Simulation summary

1. gaseous MnCp(CO)2(OH2), name: aquadicarbonyl(cyclopentadienyl)manganese: ωB97X-D3(BJ) shortest central atom–ligand distance d(Mn–C) 1.788 angstrom, longest Mn–C distance from the central atom to a ligand 2.167 angstrom, r(Mn-O) (center to ligand) 2.149 angstrom, ∠C–Mn–C 93 °, C–Mn–Cp(centroid) 123 °, bond angle ∠(C–Mn–O) 96 °